At the r2SCAN molecular dynamics level, the Al knock-on in AlAs (F-43m, #216) (PKA bonded to 4 As, 144-atom supercell, T = 0 K, recoil about 3° off [-1-1-1] and 68° from the direction to a bonded neighbor, impact parameter 2.1 Å with the As atom 4.2 Å ahead, single trajectory at a PKA energy of 9.09 eV) shows a recoil atom displacement after 36.08 fs of 2.44 Å, a recoil atom displacement after 54.34 fs of 3.20 Å, a recoil atom displacement after 83.95 fs of 3.95 Å, a recoil atom displacement after 122.91 fs of 4.75 Å, a recoil atom displacement after 181.35 fs of 4.78 Å and a recoil atom displacement after 273.87 fs of 5.13 Å.